Simulation summary

Co5Pt3Pd2 (P2/m), spin polarisation off by DFT-PBEsol → mean density of states in a window of roughly ±0.4 eV centred on EF 2.167 states/eV per atom
In3Ga3N4As2 (P3m1) by DFT-PBEsol → mean density of states in a window of roughly ±0.4 eV centred on EF 0.080 states/eV per atom